Computed values

With LAK on r2SCAN geometries, we obtain for MgZnO2 (Pmc21) with Hf on 6.25% of the Mg sites (1.3×10²¹ cm⁻³) (ordered alloy, periodic array of neutral dopants, at the undoped r2SCAN lattice, no spin-orbit coupling) (remark: not checked against measurements) a mean energy of the Hf d level in the conduction band (above the valence band edge) of 6.03 eV, a bottom of the Hf d level in the conduction band (above the valence band edge) of 5.68 eV, a top of the Hf d level in the conduction band (above the valence band edge) of 7.34 eV, a filling of the Hf d level in the conduction band of 0.0 % and a share on Hf of the Hf d level in the conduction band of 52 %.